Simulation summary

Within rev-vdW-DF2//r2SCAN+rVV10, the reaction Mg* + DME(g) → Mg(DME)* (DME = 1,2-dimethoxyethane) at a top Mg atom (originally bonded to 5 F) on MgF2(110) (1.58 nm² cell) (remark: not checked against measurements) is found to have an energy of reaction for ligand uptake of -1.81 eV. the aqueous cleavage of the Si-O bond of Si(OH)3-OZr(OH)3 (a cluster model of a silicate of Zr) by OH⁻ (3 further explicit waters, etchant at 1 mol/L, associative path) was studied in ωB97M-V/C-PCM//B3LYP-D4 (remark: this method missed its lab check; includes the metal's uptake of water; the metal may hold too few waters; forms with a further bridge, which can be much lower, were left out), where its Gibbs free energy of association of the separated reactants into the reactant complex at 25 °C equals -109.2 kJ/mol, its Gibbs free energy of the first transition state (Si-O bond formation) relative to the separated reactants at 25 °C equals -26.1 kJ/mol, its G_rel of the 1st intermediate (adduct, T = 25 °C, referenced to separated reactants) equals -30.6 kJ/mol, its ΔG(IM2) relative to isolated reactants (adduct, T = 25 °C) equals -58.8 kJ/mol, its free energy at 25 °C of the third activated complex (cleavage of the Si-O bond) with the separated reactants taken as zero equals -45.4 kJ/mol and its Gibbs free energy of the product complex relative to the separated reactants at 25 °C equals -87.5 kJ/mol. Within r2SCAN+rVV10, the etch step SF6(g) → 3 F (each on 1 Ir) + SF3 (near the surface, with no covalent bond to it), where the SF3 is held as a cation (SF6 breaking its S-F bond) on clean Ir(111) (1.02 nm² slab cell) (remark: a structure isn't fully relaxed) is found to have a ΔZPE of activation from the adsorbed state of -0.15 eV and a ΔZPE of the transition state relative to the separated reactants of -0.15 eV. Within RPBE//rev-vdW-DF2, CoF2 on Co/Si-terminated CoSi(100) (remark: the same calculation in rev-vdW-DF2 missed its lab check on binding energies; some starts fell apart, so it may be short-lived) is found to have a harmonic Gibbs free energy of adsorption at 10 Pa and 200 °C of -0.82 eV, a harmonic Gibbs free energy of adsorption at 10 Pa and 300 °C of -0.55 eV and a harmonic Gibbs free energy of adsorption at 10 Pa and 400 °C of -0.29 eV. The ligand transfer F* + Hacac → acac* + HF, which hands acac to the added Zr atom (originally bonded to 6 F) on β-phase ZrF4(100) with a single added ZrF4 unit (1.54 nm² slab cell) was studied in r2SCAN+rVV10 (remark: the saddle may be that of another motion), where its Bader atomic charge of the reacting fluorine atom in the transition-state structure equals -0.73 e and its Bader atomic charge of the reacting hydrogen atom in the transition-state structure equals 0.75 e. NH2N adsorbed on N/Ti-terminated TiN(100) was studied in optB88-vdW//rev-vdW-DF2 (remark: the same calculation in rev-vdW-DF2 missed its lab check), where its reaction energy of formation from gaseous NH3 and gaseous H2 equals 1.70 eV. the polar Pca2₁ phase of HfO2 with 12.5 cat.% Al and compensating vacancies on 3.12% of O sites, the Al filling adjacent cation planes perpendicular to b in turn (Hf28Al4O62 cell at its equilibrium lattice parameters) was studied in LDA (remark: not checked against measurements), where its unit-cell dimension a equals 5.162 Å, its b-axis length equals 4.921 Å and its cell length c equals 4.989 Å. Within rev-vdW-DF2, the surface reaction SiN(ads) → N(ads) + Si(ads) on Al/Rh-terminated RhAl(110) (remark: not checked against measurements) is found to have a reaction energy for separately adsorbed reactants and products of 0.53 eV. Within RPBE, F on Si's site in VSi2 (P6222) (remark: not checked against measurements) is found to have a relative formation energy of F (most stable site = 0) under extreme V-rich conditions, at which a native defect forms at no energy cost of 0.00 eV, a relative formation energy of F (most stable site = 0) under extreme Si-rich conditions, at which a native defect forms at no energy cost of 2.63 eV and a formation energy above that of the most favorable F site, for chemical potentials at the middle of their allowed range of 0.20 eV. the Σ5 (110)/(7-10)[001] asymmetric tilt grain boundary in fcc Rh was studied in LAK + Landauer transport (remark: the same calculation in r2SCAN missed its lab check), where its specific resistance equals 0.448 fΩ m², its mean electron reflectivity seen from the (110) grain equals 51.0 %, its mean electron reflectivity seen from the (7-10) grain equals 52.0 % and its conductance per area from the Landauer formula equals 1.150 ×10¹⁵ S/m². A C atom (in C3H10N, which has no bond to the surface; bonded to 3 H and N) of reacted HNEtMe (turned into C3H10N (with H from the slab, with no bond to the surface)) on (101) surface of α-cristobalite SiO2 with a single-silanol density of 4.9 nm⁻² (at a coverage of 0.61/nm²) was studied in HSE06 ΔSCF on r2SCAN+rVV10 geometries (remark: not checked against measurements; other products may be lower), where its core-level C 1s binding-energy shift (relative to C bonded to 3 H and N in gaseous HNEtMe) equals 1.17 eV. An O atom (bonded to 1 In, 1 Ga and 1 Zn; 3.51 Å from the defect) at interstitial H (charge -1; as H on metal; nearest metals Zn at 1.6 Å, Ga at 1.8 Å, Zn at 2.8 Å, Zn at 2.9 Å and Ga at 2.9 Å) in amorphous In-Ga-Zn oxide (In:Ga:Zn = 1:3:2) was studied in r2SCAN (remark: not checked against measurements; a learned potential made the glass; usually not the lowest form at this charge; without the cell's charged background, about 0.2 eV higher per unit of positive charge; with the core hole its sign may differ), where its initial-state O 1s core-level shift (CLS) from the mean O binding energy in the defect-free film equals -0.28 eV and its O 1s BE shift (initial state only, same atom, defective minus pristine) equals 0.00 eV. Within transition-state theory on r2SCAN+rVV10, the reaction Si-Si + H2O → Si-OH + H-Si of one molecule with one Si-Si bond in hydrogenated amorphous silicon carbide (SiC:H) with 42% H (modelled as Si40C44H60) (at one 2.41 Å bond picked as typical, with the attacked Si bonded to 3 C and 1 Si, and the leaving Si to 3 C and 1 Si at angles of 100°, 104° and 118° to the bond) (remark: not checked against measurements; the glass is a bond-switching model; the highest of 2 saddles; no tunnelling or back reaction) is found to have a log10 prefactor (s⁻¹, incl. ZPE term, 900 °C) of 12.0. Within r2SCAN-D4//ωB97X-D3(BJ), the gas-phase dissociation Rh(thd)(CO)2 → Rh(thd)(CO) + CO (thd: 2,2,6,6-tetramethyl-3,5-heptanedionato) (remark: not checked against measurements) is found to have an energy required to break the bond at T = 0 K of 2.47 eV. Within PBE0-D3(BJ), the gas-phase reaction AlCl2(OEt) → AlCl2(OH) + C2H4 (remark: not checked against measurements) is found to have a ΔrH(298 K) of 66.2 kJ/mol and a reaction entropy ΔS_r (298 K, 1 bar) of 148 J/(mol K). Within r2SCAN on r2SCAN+rVV10 geometries, a surface Cu atom (bonded to 9 Cu, and to I of the adsorbate; 0.2 Å below the adsorbate-free surface's top heavy atom) beside intact adsorbed IF5 on clean Cu(111) (at a coverage of 1.14/nm²) (remark: partly dissociated, with a bond stretched by over 18%) is found to have a Cu Bader charge (ground state) of 0.00 e and a Bader charge on Cu in the core-hole state, including the charge of the hole of 0.49 e. an isolated ruthenium adatom on the (110) surface of tantalum subjected to 1.5% tensile biaxial strain was studied in r2SCAN+rVV10 (remark: this method missed its lab check on metal adatoms), where its E_ad, free-atom reference (negative for exothermic adsorption) equals -6.914 eV. P21/c monoclinic Hf0.5Zr0.5O2 with cation-site Al (12.5%) and anion-site F (6.25%) (zero pressure, one Hf14Zr14Al4O60F4 SQS) was studied in r2SCAN+rVV10, where its average dynamical charge of Al, Born (transverse) equals 3.35 e, its average dynamical charge of Hf, Born (transverse) equals 5.10 e, its average dynamical charge of Zr, Born (transverse) equals 5.13 e, its average dynamical charge of O, Born (transverse) equals -2.51 e and its average dynamical charge of F, Born (transverse) equals -1.47 e. Within r2SCAN+rVV10, one Ne atom on free-standing graphene with a six-atom hole (one ring) is found to have a ΔZPE at the permeation transition state relative to the gas phase of 0.013 eV. Within transition-state theory on CCSD(T)//PBE0-D3(BJ), the gas-phase reaction Ti(OMe)3(OEt) → TiH(OMe)3 + MeCHO (remark: not checked against measurements; the saddle lies below the separated products) is found to have a log10 of the first-order rate coefficient at the high-pressure limit, in s⁻¹, at 200 °C of -10.1, a log10 of the first-order rate coefficient at the high-pressure limit, in s⁻¹, at 300 °C of -6.0 and a log10 of the first-order rate coefficient at the high-pressure limit, in s⁻¹, at 400 °C of -3.0. Within ωB97M-V//ωB97X-D3(BJ), the gas-phase oxidative addition Ir(Me-amd)(CO) + NH3 → IrH(Me-amd)(NH2)(CO) (Me-amd: N,N'-dimethylacetamidinate) is found to have a quantum tunnelling correction factor at 100 °C from the Eckart model for the highest transition state of 1, a quantum tunnelling correction factor at 200 °C from the Eckart model for the highest transition state of 1, a quantum tunnelling correction factor at 300 °C from the Eckart model for the highest transition state of 1 and a quantum tunnelling correction factor at 400 °C from the Eckart model for the highest transition state of 1. Interstitial Ti diffusion in C (Fd-3m, #227) (path: the lowest for long-range travel, charge 0) was studied in r2SCAN, where its diffusion energy barrier equals 1.53 eV. Within r2SCAN+rVV10, atomic Cl adsorbed on fluorinated anatase TiO2(101), with 5.2 terminal F and 5.2 bridging F per nm² (surface coverage 0.86 /nm²) is found to have a smallest interatomic distance between non-bonded adsorbate Cl and surface F atoms of 2.85 Å. Within HSE06 ΔSCF on r2SCAN+rVV10 geometries, a surface O atom (bonded to Hf, and to Hf of the adsorbate; level with the adsorbate-free surface's top heavy atom) beside the adsorbed product of the step O-H* + HfCl4 → O-HfCl3* + HCl on non-crystalline HfO2 carrying 6.7 OH per nm² of surface (at a coverage of 0.84/nm²) (remark: its lab check passed, but had no case like this; one small patch, and a learned potential made the glass; the product may have lower forms) is found to have a BE(O 1s) relative to E_vac of the surface prior to adsorption (single-line experimental calibration) of 534.68 eV and an E_B(O 1s) − E_B(substrate O 1s) of 0.33 eV.